Compound; Case; Functional; Remark; ²⁰⁷Pb isotropic hyperfine constant A_iso [MHz]; Anisotropic ²⁰⁷Pb hyperfine constant b (A∥ = a + 2b) [MHz]
GaN; Pb on the Ga site, charge 0, spin 1/2, about C3v symmetry, nucleus: Pb with 4 N at 2.23 to 2.25 Å, part of the defect, 2.25 Å from the atom with the most spin; PBEsol on HSE06 geometries; the isotropic part lacks core polarization; 20577; -1.33